Simulation summary

According to r²SCAN, Cu2HgSiSeTe3 in Cm, monoclinic (ε_[100] = -2.4%, uniaxial) has a calculated direct band gap of 0.296 eV. At the DFT-LDA level, ZrAg2In4 in P4/mmm, tetragonal shows a density of states within about 0.2 eV of the Fermi energy of 0.308 states/eV per atom. At the PET-MAD-S 1.6 (machine-learned potential) level, ordered HfGa0.5Al1.5 in R-3m, rhombohedral shows a C44 of 92.19 GPa, a Poisson's ratio (Voigt–Reuss–Hill average) of 0.194, a speed of sound (longitudinal, polycrystalline) of 5.363 km s⁻¹, a transverse sound velocity vt of the polycrystalline aggregate of 3.305 km s⁻¹ and a Debye temperature ΘD from the average sound velocity of 424.1 K. At the r2SCAN+D3(BJ)-ATM level, LaGaOS2 in Pbcm, orthorhombic shows an E_form of -2.23 eV atom⁻¹.